First-principles data

Task: estimate the r²SCAN+rVV10 result for an unsupported 6-cation-layer (010) slab cleaved from ferroelectric o-HfO2 (Pca21) (polar c axis, 2 NH substituting for O per face in a 26 Å² surface cell) (remark: not checked against measurements).
Answer: mean cation–N bond length for N with cation coordination number 4, film interior 2.09 Å and mean Bader atomic charge of N with cation coordination number 4 inside the film -1.63 e